Simulation summary

We ran r2SCAN+rVV10 on CoC (P-3m1) and found that its enthalpy of formation is 0.0 eV atom⁻¹. When FeTe (I-4m2) is calculated with r2SCAN meta-GGA, the enthalpy of formation is 0.0 eV atom⁻¹. When Mg₃NiO₄ (I4/mmm) is calculated with GGA-PBEsol, the enthalpy of formation is -2.2 eV atom⁻¹. We ran r2SCAN meta-GGA on MgTa (Cmme) and found that its enthalpy of formation is 0.1 eV atom⁻¹.